When HfSi2 on Si(110), with segregated As is calculated with r2SCAN with HSE06 band edges (remark: this method failed its lab check), the electron barrier is 0.35 eV and the hole barrier is 0.77 eV.

When the CoZn13–diamond (001) interface is calculated with r2SCAN with HSE06 band edges (remark: this method failed its lab check), the electron barrier is 4.79 eV and the hole barrier is 0.50 eV.

We ran r2SCAN+rVV10 with HSE06 band edges on the YSi (001) [Cmcm]/Ag2BaGeS4 (100) [I-42m] interface (remark: this method failed a lab check: a barrier's change between two metals on one substrate) and found that its electron barrier is 0.59 eV and its hole barrier is 1.03 eV.

When the Hf (0001)/1L GaTe contact is calculated with r2SCAN+rVV10 with HSE06 band edges (remark: the sheet didn't stay whole; this method failed a lab check: a barrier's change between two contacts, against spectra), the electron barrier is 0.73 eV and the hole barrier is 1.392 eV.